Calculated properties

[rev-vdW-DF2] gaseous AlC14H32NO, the monomer of Al2(C6H14NO)2(tBu)4 (C6H14NO has SMILES CC(C)(C)NCC[O-]), from the crystal with space group P21/c, 2 formula units per primitive cell, hypothetical packing copied from the Ga analogue: dipole moment = 5.92 D
[HSE06 on r2SCAN+rVV10 geometries] Ti-doped antipolar orthorhombic Pbca HfO2 with 12.5% of the cation sites occupied by Ti, film constrained in plane to the (111) net of the polar phase, biaxially strained by 0%, own lowest-energy orientation, alloy modeled by one Hf28Ti4O64 SQS (remark: not checked against measurements): energy relative to the polar Pca21 film = -6.4 meV per formula unit
[r2SCAN+rVV10 on r2SCAN geometries] an extra Ca atom in hydrogenated amorphous silicon carbonitride (SiCN:H) with 21% H, charge 0, mean over cells' lowest sites (remark: not checked against measurements; the glass is a bond-switching model; the guest binds to a flaw of the glass in some cells; the glass settled further in some cells): solution energy (against bulk Ca) = -3.61 eV, solution energy (against a free Ca atom) = -5.84 eV
[DFT-r2SCAN] amorphous gallium-zinc oxide (2:1 Ga:Zn), O atom (bonded to 3 Ga; 3.03 Å from the defect) at interstitial H (charge -1; as a hydroxyl; nearest metals Ga at 2.4 Å, Ga at 2.5 Å, Ga at 2.6 Å, Ga at 2.8 Å and Zn at 3.0 Å) (remark: not checked against measurements; a learned potential made the glass; metals trap two of the electrons; includes a lasting rearrangement of the glass; without the cell's charged background, about 0.2 eV higher per unit of positive charge; with the core hole its sign may differ): initial-state O 1s binding-energy shift (relative to its element's mean in the defect-free film) = 0.69 eV, initial-state O 1s binding-energy shift (relative to the same atom without the defect) = -0.13 eV
[LAK on r2SCAN geometries] amorphous gallium-zinc oxide (1:1 Ga:Zn), O atom (bonded to 2 Ga and 1 Zn at 1.81 to 1.93 Å), defect-free, melt-quenched sample 3 (remark: such values missed their lab check; a learned potential made the glass): quadrupole coupling C_Q of ¹⁷O = 4.89 MHz
[transition-state theory on r2SCAN+rVV10] InGaZnO4 in non-crystalline form, one Ar atom (remark: not checked against measurements; a learned potential made the glass; uncertain by an order of magnitude or more; a real film may be far more permeable; in some cells the gas only turns or shifts at the saddle, or the barrier is only a lower bound for its path, or a lower path may be missing, or the top is approximate, as no saddle converged, or one of the path's saddles is unconfirmed, so the barrier may be too low): log10 of the permeability in mol/(m s Pa) (dilute gas, 25 °C, median over 5 cells) = -84.1, log10 of the permeability in mol/(m s Pa) (dilute gas, 200 °C, median over 5 cells) = -58.3, log10 of the permeability in mol/(m s Pa) (dilute gas, 400 °C, median over 5 cells) = -45.2
[r2SCAN ΔSCF on r2SCAN+rVV10 geometries] H-terminated Si(100)-(2×1) (one H per dimer atom), N atom (in NO; bonded to O, and to 2 Si of the surface) of reacted NO (inserted into a surface Si-Si bond), areal coverage of 0.85 per square nanometer (remark: not checked against measurements; other products may be lower; less sure, as electrons probably drifted into a level that the hole pulls down): core-level N 1s binding-energy shift (relative to N bonded to 3 H in gaseous NH3) = -1.70 eV, final-state (screening) part of the N 1s shift (relative to N bonded to 3 H in gaseous NH3) = -4.38 eV
[HSE06 on r2SCAN geometries] AlN(0001), with three F for every four top Al atoms, recoil ejection of AlF from the surface, kick along the outward normal to the group AlF as a whole, which has 3 Al-N bonds to the surface and whose Al lies 1.67 Å below the highest atom, 1.00 nm² cell at 0 K (remark: not checked against measurements): frozen-atom removal energy (to take neutral AlF far away with every atom frozen) = 9.42 eV
[DFT-r2SCAN] amorphous In-Ga-Zn oxide (In:Ga:Zn = 5:1:6), O atom (bonded to 1 In, 1 Ga and 2 Zn; 3.03 Å from the defect) at an O vacancy holding two H (charge 0; as two H on metals; the missing O was bonded to 4 Zn; nearest metals Zn at 1.9 Å, Zn at 1.9 Å, Zn at 1.9 Å, Zn at 2.2 Å and Ga at 3.5 Å) (remark: not checked against measurements; a learned potential made the glass; with the core hole its sign may differ): initial-state O 1s binding-energy shift (relative to its element's mean in the defect-free film) = 0.32 eV, initial-state O 1s binding-energy shift (relative to the same atom without the defect) = -0.13 eV
[transition-state theory on r2SCAN+rVV10 with RPBE's prefactor] a single Mg adatom at an A step (with a square microfacet) of Co(0001) (remark: this method missed its lab check on barriers; only a scale, as the barrier is under 3 kT): rate per path of hopping along the step's foot (25 °C) = 4.5e+11 s⁻¹, rate per path of hopping along the step's foot (100 °C) = 6.7e+11 s⁻¹, rate per path of hopping along the step's foot (250 °C) = 1e+12 s⁻¹, rate per path of hopping along the step's foot (400 °C) = 1.3e+12 s⁻¹
[DD-RSH-CAM] zirconium(IV) silicate (I41/amd), La_Zr: distance from the La atom to its nearest neighbour, O (charge +1) = 2.28 Å, displacement of the La atom from the lattice site (charge +1) = 0.02 Å, distance from the La atom to its nearest neighbour, O (charge -1) = 2.32 Å, displacement of the La atom from the lattice site (charge -1) = 0.00 Å
[DFT-r2SCAN] added Ni atom in a-TiSi2O6, εF = Eg/2, referenced to the VBM (remark: not checked against measurements; a learned potential made the glass): most stable charge state = 2 e